Calculated properties

When Lu on Hf's site next to interstitial Cu in monoclinic HfO2 (P21/c) (charge +1, spin 1/2, about C1 symmetry, nucleus: Cu with 4 O at 1.90 to 1.92 Å and 2 Hf at 2.55 Å, part of the defect and with the most spin) is calculated with PBEsol on HSE06 geometries (remark: not checked against measurements), the ⁶³Cu quadrupole coupling constant C_Q is -11.6 MHz.